First-principles data

Task: estimate the PET-OMat-S (machine-learned potential) result for Mg2Pt5AsP [P4mm, no. 99] (remark: doubtful: the cell and its end members may not have kept one structure).
Answer: alloy formation enthalpy from the P4/mmm parent compounds Mg2Pt5P2 and Mg2Pt5As2 3.66 meV atom⁻¹